First-principles data

Compound & System & Method & Remark & E_sol(Nd), hexagonal Nd2O3 consumed, monoclinic ZrO2 released [eV per Nd] \\
\hline
a free-standing (100) film of 6 cation layers cut from polar orthorhombic (Pca21) ZrO2 & polar axis c, 1×2 cell, bare, doped with 2 Nd for Zr and 1 O vacancy per 51 Å² cell, dopants in the outermost cation layer & one-shot HSE06 on r2SCAN+rVV10 orbitals and geometries & not checked against measurements; the doped film is only metastable & -0.139 \\